Computed values

gas-phase dissociative electron attachment e⁻ + Ta(OMe)3 → Ta(OMe)2⁻ + OCH3 / ωB97M-V//ωB97X-D3(BJ) (remark: not checked against measurements; a ground state's spin is unsure) / thermochemical reaction threshold ΔE(0 K): 4.40 eV
the gas-phase dissociative electron attachment e⁻ + Ru(allyl)(CO) → Ru(allyl)⁻ + CO / CCSD(T)//ωB97X-D3(BJ) (remark: not checked against measurements; some of this molecule's thresholds have a large triples correction; a ground state's spin is unsure; lacks the spin-orbit correction) / thermochemical reaction threshold ΔE(0 K): 1.64 eV
NCO⁻ + NbCl$_{4}$ fragmentation channel in DEA to gaseous NbCl$_{4}$(NCO) / B2GP-PLYP-D3(BJ)//ωB97X-D3(BJ) (remark: not checked against measurements) / thermochemical reaction threshold ΔE(0 K): -0.15 eV
gas-phase dissociative ionization e⁻ + HfCpMe3 → HfCpMe2 + CH3⁺ + 2 e⁻ / PBE0-D3(BJ)//ωB97X-D3(BJ) (remark: not checked against measurements) / thermochemical reaction threshold ΔE(0 K): 13.27 eV
gas-phase dissociative electron attachment e⁻ + GaMe2(OiPr) → GaMe2 + OiPr⁻ / PBE0-D3(BJ)//ωB97X-D3(BJ) (remark: not checked against measurements) / thermochemical reaction threshold ΔE(0 K): 2.32 eV
gas-phase dissociative electron attachment e⁻ + Ni(CO)(PMe3) → Ni(CO)⁻ + PMe3 / PBE0-D3(BJ)//ωB97X-D3(BJ) (remark: not checked against measurements) / thermochemical reaction threshold ΔE(0 K): 1.35 eV
gas-phase dissociative electron attachment e⁻ + TaCl(OMe) → TaCl⁻ + OCH3 / B2GP-PLYP-D3(BJ)//ωB97X-D3(BJ) (remark: not checked against measurements; a ground state's spin is unsure) / thermochemical reaction threshold ΔE(0 K): 4.42 eV
the gas-phase dissociative electron attachment e⁻ + B(OH)3 → B(OH)2⁻ + OH / ωB97M-V//ωB97X-D3(BJ) (remark: not checked against measurements) / thermochemical reaction threshold ΔE(0 K): 5.76 eV